{"compound": "clean (2 × 1) Si(001) surface", "system": "gain peak (mostly the Ge-H stretch of GeH bonded to three Si) in the infrared difference spectrum (after less before, reacting groups only, field normal to the surface, 20 cm-1 line width) of the step SiH4(g) → SiH3* + H* (at neighbouring atoms of two dimers in one row (bare Ge and bare Ge)), lateral cell size 2.4 nm²", "method": "r2SCAN+rVV10", "remark": "the product may have lower forms", "harm. freq. [1/cm]": 2059}
{"compound": "otherwise H-saturated Ge(110) surface", "system": "band of the Ge-H stretch of GeH bonded to three Ge (2 modes per cell) at the reacting site after the step AsH3(g) → AsH2* + H* (at two bonded surface atoms (bare Ge and bare Ge)), lateral cell size 1.4 nm²", "method": "DFT-PBEsol", "remark": "the product may have lower forms", "mean harmonic wavenumber weighted by IR intensity [1/cm]": 1981}
{"compound": "hydroxylated α-Al2O3(0001) slab bearing 15.3 bridging OH per square nanometer of surface", "system": "band of the bend of OH bonded to two Al (the 3rd highest in wavenumber of 3 such; one mode per cell) at the reacting site before the step O-H* + MoOCl4 → O-MoOCl3* + HCl, lateral cell size 1.4 nm²", "method": "rev-vdW-DF2", "remark": "such values missed their lab check in r2SCAN+rVV10; less sure, as it couples to atoms that were held", "harm. freq. [1/cm]": 740}
{"compound": "(101) surface of α-cristobalite SiO2 with 4.9 Q³ silanols/nm²", "system": "band of the symmetric N-H stretch of NH2 bonded to Mo (one mode per cell) at the reacting site after the step O-MoCl4* + NH3 → O-MoCl3(NH2)* + HCl (earlier: MoCl5 binds at O-H and loses Cl as HCl), lateral cell size 1.6 nm²", "method": "r2SCAN+rVV10", "remark": "such values missed their lab check in r2SCAN+rVV10; the product may have lower forms", "harm. freq. [1/cm]": 3437, "anharmonic wavenumber estimated from a Morse potential [1/cm]": 3277, "harmonic freq. (deuterated, H → D) [1/cm]": 2482}
{"compound": "hafnon (hafnium orthosilicate)", "system": "pair made of an Y-on-Hf substitution and a H interstitial (Y_Hf–H_i), charge 0, C1 symmetry, local vibrational mode: the 3rd highest of 4, in a phonon gap", "method": "HSE06 at r2SCAN's lattice", "remark": "its lab check passed, but had no case like this", "harm. freq. [1/cm]": 830}
{"compound": "bare β-Si3N4(0001)", "system": "gain peak (mostly the C-H stretch of CH3 bonded to N) in the infrared difference spectrum (after less before, reacting groups only, field normal to the surface, 20 cm-1 line width) of the step Hf(NEtMe)4 → Hf(NEtMe)3* + NEtMe*, 1.5 nm² cell", "method": "r2SCAN+rVV10", "remark": "such values missed their lab check in r2SCAN+rVV10; the product may have lower forms", "harm. freq. [1/cm]": 2664}
{"compound": "AlN(10-10) with 1 ML OH atop surface Al and 1 ML H atop surface N (one per site)", "system": "band of the bend of OH bonded to Al (mixed with the Al-O stretch of OH bonded to Al; 6 modes per cell), lateral cell size 0.9 nm²", "method": "r2SCAN+rVV10", "mean harmonic wavenumber weighted by IR intensity [1/cm]": 854, "harmonic freq. (deuterated, H → D) [1/cm]": 625}
{"compound": "GaN(10-10), with one OH on each top Ga and one H on each top N", "system": "band of the bend of OH bonded to Ga (6 modes per cell), 1.0 nm² cell", "method": "r2SCAN+rVV10", "mean harmonic wavenumber weighted by IR intensity [1/cm]": 946, "harmonic freq. (deuterated, H → D) [1/cm]": 707}
{"compound": "hydroxylated monoclinic ZrO2(-111) (bridging OH density 4.5 nm⁻²)", "system": "band of the O-H stretch of OH bonded to two Zr (the lower in wavenumber of 2 such; one mode per cell) at the reacting site after the step O-H* + MoO2Cl2 → O-MoO2Cl* + HCl, lateral cell size 1.3 nm²", "method": "DFT-PBEsol", "remark": "such values missed their lab check in r2SCAN+rVV10; the product may have lower forms", "harm. freq. [1/cm]": 3674}
{"compound": "hexagonal lanthanum(III) oxide", "space_group": "P-3m1", "system": "H interstitial (H_i), charge +1, Cs symmetry, local vibrational mode: the 3rd highest of 3, a bend or wag of H across its bond to O", "method": "RPBE at r2SCAN's lattice", "remark": "its lab check passed, but had no case like this; the structure may be metastable in r2SCAN; may lie within the host's longitudinal optical band", "harm. freq. [1/cm]": 577}
{"compound": "sphalerite zinc(II) selenide", "system": "pair made of a N-on-Se substitution and a H interstitial (N_Se–H_i), charge 0, C3v symmetry, local vibrational mode: the 4th highest of 4", "method": "DFT-r2SCAN", "harm. freq. [1/cm]": 392, "harmonic vibrational frequency of the deuterated defect (H → D) [1/cm]": 382, "ν̃_harm (¹⁴N → ¹⁵N at the defect's N) [1/cm]": 381}
{"compound": "cubic gallium(III) arsenide", "system": "pair made of As on the Ga site and a C-on-As substitution (AsGa–CAs), charge -1, C3v symmetry, local vibrational mode: the 2nd highest of 2", "method": "RPBE at r2SCAN's lattice", "remark": "the cell may be too small", "harmonic wavenumber for a supercell of 64 lattice sites with single-k-point sampling [1/cm]": 447}
{"compound": "monoclinic HfO2", "space_group": "P21/c", "system": "C on O's site next to Ca on Hf's site, charge +2, at a 3-fold site of O, C1 symmetry, local vibrational mode: the highest of 2, mainly a stretch of O-C", "method": "RPBE at r2SCAN's lattice", "remark": "its lab check passed, but had no case like this", "harm. freq. [1/cm]": 1273}
{"compound": "gaseous RhCl2Br", "system": "name: bromodichlororhodium", "method": "ωB97X-D3(BJ)", "remark": "a ground state's spin is unsure", "harmonic vibrational wavenumber (mode 1 of 6, in increasing order) [1/cm]": 83, "harmonic vibrational wavenumber (mode 2 of 6, in increasing order) [1/cm]": 89, "harmonic vibrational wavenumber (mode 3 of 6, in increasing order) [1/cm]": 96, "harmonic vibrational wavenumber (mode 4 of 6, in increasing order) [1/cm]": 314, "harmonic vibrational wavenumber (mode 5 of 6, in increasing order) [1/cm]": 430, "harmonic vibrational wavenumber (mode 6 of 6, in increasing order) [1/cm]": 445}
{"compound": "Si0.5Ge0.5(100), with OH on each dimer's Si and H on its Ge, on alternate sides of the row", "system": "band of the Si-O stretch of OH bonded to Si (mixed with the bend of OH bonded to Si; motion of the slab's own bonds; the lower in wavenumber of 2 such; 4 modes per cell), lateral cell size 1.2 nm²", "method": "DFT-PBEsol", "remark": "one random arrangement of the alloy", "mean harmonic wavenumber weighted by IR intensity [1/cm]": 785}
{"compound": "4H-carborundum", "system": "pair made of C on the Si site and a P-on-Si substitution (CSi–PSi), 4H polytype, charge +1, C1 symmetry, local vibrational mode: the 3rd highest of 7, mostly of atoms other than the defect's C and P, in a phonon gap", "method": "HSE06 at r2SCAN's lattice", "remark": "its lab check passed, but had no case like this", "harm. freq. [1/cm]": 716}
{"compound": "gaseous CF2⁻", "system": "doublet, anion of: difluorocarbene", "method": "ωB97X-D3(BJ)", "harmonic vibrational wavenumber (mode 1 of 3, in increasing order) [1/cm]": 498, "harmonic vibrational wavenumber (mode 2 of 3, in increasing order) [1/cm]": 736, "harmonic vibrational wavenumber (mode 3 of 3, in increasing order) [1/cm]": 906}
{"compound": "gaseous RhClBr2⁺", "system": "quartet, cation of: dibromochlororhodium", "method": "ωB97X-D3(BJ)", "remark": "a ground state's spin is unsure; the ion may have a lower form", "harmonic vibrational wavenumber (mode 1 of 6, in increasing order) [1/cm]": 76, "harmonic vibrational wavenumber (mode 2 of 6, in increasing order) [1/cm]": 82, "harmonic vibrational wavenumber (mode 3 of 6, in increasing order) [1/cm]": 98, "harmonic vibrational wavenumber (mode 4 of 6, in increasing order) [1/cm]": 311, "harmonic vibrational wavenumber (mode 5 of 6, in increasing order) [1/cm]": 345, "harmonic vibrational wavenumber (mode 6 of 6, in increasing order) [1/cm]": 471}
{"compound": "InGaZnO4 (indium gallium zinc oxide)", "space_group": "P2/m", "system": "pair made of a N-on-O substitution and Zn on the Ga site (NO–ZnGa), Ga and Zn ordered in rows, charge +3, C1 symmetry, local vibrational mode: the 2nd highest of 3, an asymmetric O-N-O stretch", "method": "PBEsol at r2SCAN's lattice", "remark": "its lab check passed, but had no case like this", "harm. freq. [1/cm]": 938}
{"compound": "ordered Hf0.5Zr0.5O2", "space_group": "Pc", "system": "C-on-O substitution (CO), polar orthorhombic phase, Hf and Zr in alternate (001) planes, charge +2, at a 4-fold site of O, C1 symmetry, local vibrational mode: the highest of 2, mainly a stretch of O-C", "method": "DFT-r2SCAN", "remark": "its lab check passed, but had no case like this", "harm. freq. [1/cm]": 871, "harmonic frequency with ¹³C substituted for ¹²C at the defect C atom [1/cm]": 853, "ω_harm (¹⁶O→¹⁸O, one O at 1.47 Å from defect C) [1/cm]": 855}
{"compound": "gaseous ScCl2Br⁻", "system": "doublet, anion of: bromodichloroscandium", "method": "ωB97X-D3(BJ)", "harmonic vibrational wavenumber (mode 1 of 6, in increasing order) [1/cm]": 67, "harmonic vibrational wavenumber (mode 2 of 6, in increasing order) [1/cm]": 76, "harmonic vibrational wavenumber (mode 3 of 6, in increasing order) [1/cm]": 78, "harmonic vibrational wavenumber (mode 4 of 6, in increasing order) [1/cm]": 228, "harmonic vibrational wavenumber (mode 5 of 6, in increasing order) [1/cm]": 352, "harmonic vibrational wavenumber (mode 6 of 6, in increasing order) [1/cm]": 386}
{"compound": "gaseous CrF2⁺", "system": "quartet, cation of: chromium difluoride", "method": "ωB97X-D3(BJ)", "harmonic vibrational wavenumber (mode 1 of 3, in increasing order) [1/cm]": 174, "harmonic vibrational wavenumber (mode 2 of 3, in increasing order) [1/cm]": 815, "harmonic vibrational wavenumber (mode 3 of 3, in increasing order) [1/cm]": 896}
{"compound": "fluorinated wurtzite ZnO(10-10), with 11.9 F per nm²", "system": "band of the Zn-F stretch of F bonded to two Zn (mixed with the antisymmetric Zn-F stretch of F bonded to two Zn; antisymmetric Zn-F stretch of F bonded to three Zn; one mode per cell), lateral cell size 1.3 nm²", "method": "DFT-PBEsol", "remark": "such values missed their lab check in r2SCAN+rVV10", "harm. freq. [1/cm]": 392}
{"compound": "gaseous NbCl3⁺", "system": "doublet, cation of: niobium trichloride", "method": "ωB97X-D3(BJ)", "harmonic vibrational wavenumber (mode 1 of 6, in increasing order) [1/cm]": 47, "harmonic vibrational wavenumber (mode 2 of 6, in increasing order) [1/cm]": 111, "harmonic vibrational wavenumber (mode 3 of 6, in increasing order) [1/cm]": 112, "harmonic vibrational wavenumber (mode 4 of 6, in increasing order) [1/cm]": 456, "harmonic vibrational wavenumber (mode 5 of 6, in increasing order) [1/cm]": 526, "harmonic vibrational wavenumber (mode 6 of 6, in increasing order) [1/cm]": 526}
{"compound": "gaseous MoO2Cl⁺", "system": "singlet, cation of: chlorodioxomolybdenum", "method": "ωB97X-D3(BJ)", "harmonic vibrational wavenumber (mode 1 of 6, in increasing order) [1/cm]": 206, "harmonic vibrational wavenumber (mode 2 of 6, in increasing order) [1/cm]": 216, "harmonic vibrational wavenumber (mode 3 of 6, in increasing order) [1/cm]": 397, "harmonic vibrational wavenumber (mode 4 of 6, in increasing order) [1/cm]": 514, "harmonic vibrational wavenumber (mode 5 of 6, in increasing order) [1/cm]": 1103, "harmonic vibrational wavenumber (mode 6 of 6, in increasing order) [1/cm]": 1152}
{"compound": "gaseous BClBr2⁻", "system": "doublet, anion of: dibromochloroborane", "method": "ωB97X-D3(BJ)", "harmonic vibrational wavenumber (mode 1 of 6, in increasing order) [1/cm]": 142, "harmonic vibrational wavenumber (mode 2 of 6, in increasing order) [1/cm]": 170, "harmonic vibrational wavenumber (mode 3 of 6, in increasing order) [1/cm]": 248, "harmonic vibrational wavenumber (mode 4 of 6, in increasing order) [1/cm]": 442, "harmonic vibrational wavenumber (mode 5 of 6, in increasing order) [1/cm]": 621, "harmonic vibrational wavenumber (mode 6 of 6, in increasing order) [1/cm]": 711}
{"compound": "bare ruthenium (0001) substrate", "system": "band of the symmetric Ru-F stretch of F bonded to three Ru (one mode per cell) at the reacting site after the step MoF6 → MoF5* + F*, lateral cell size 1.0 nm²", "method": "r2SCAN+rVV10", "remark": "such values missed their lab check in r2SCAN+rVV10; the product may have lower forms", "harm. freq. [1/cm]": 386}